We ran hybrid DFT (HSE06) on an O vacancy with added 2 F near the interface of Al2O3 on cation-terminated In0.5Ga0.5As(001) (0.1 Å into the In0.5Ga0.5As from interface 1, the upper cation-terminated (001) face of In0.5Ga0.5As against Al2O3) (remark: one site in one model; a nearby site is lower; a lower state of another sort isn't counted; not checked against measurements) and found that its total detachment energy of 2 F to free atoms at unchanged charge state 0 is 8.98 eV, its binding energy vs. 2 free F atoms (bound if > 0), Fermi energy at the valence-band maximum of In<sub>0.5</sub>Ga<sub>0.5</sub>As is 8.98 eV, its binding energy vs. 2 free F atoms (bound if > 0), Fermi energy at the centre of the In<sub>0.5</sub>Ga<sub>0.5</sub>As gap is 8.98 eV and its energy released on binding 2 free F atoms, E<sub>F</sub> = E<sub>CBM</sub> of In<sub>0.5</sub>Ga<sub>0.5</sub>As is 8.98 eV.